double perovskite Sr2AlTaO6 (space group Fm-3m) was studied in TPSSh, where its calculated band gap equals 4.59 eV.